Computed values

Calculations on an O vacancy in rutile titanium dioxide (charge +1, spin 1/2, about Cs symmetry, nucleus: Ti with 6 O at 1.91 to 1.99 Å, 3.51 Å from the atom with the most spin) with HSE06 (remark: hardly checked against measurements for such a metal; the defect's images may have set the spin's place; its structure isn't quite that of the measured centre; the orbital term is left out, and may be large) yield a dipolar hyperfine constant T for ⁴⁷Ti (A∥ = a$_{iso}$ + 2T) of -0.49 MHz.